Computed values

With r²SCAN+U, we obtain for Ti3O5(SO3) (P1, No. 1) an electrons per atom (filled shells, Ti 3d) of 1.9, a band centre from the valence band top (filled shells, Ti 3d) of -3.52 eV, an electrons per atom (filled shells, S 3p) of 2.1, a band centre from the valence band top (filled shells, S 3p) of -5.12 eV, an electrons per atom (filled shells, O 2p) of 4.8 and a band centre from the valence band top (filled shells, O 2p) of -2.96 eV.
With r²SCAN, we obtain for La4Rh3 (R-3m, No. 166) an electrons per atom (filled shells, La 5d) of 2.1, a band centre from the Fermi level (filled shells, La 5d) of -2.24 eV, an electrons per atom (filled shells, La 4f) of 0.2, a band centre from the Fermi level (filled shells, La 4f) of -1.97 eV, an electrons per atom (filled shells, Rh 4d) of 8.3 and a band centre from the Fermi level (filled shells, Rh 4d) of -2.41 eV.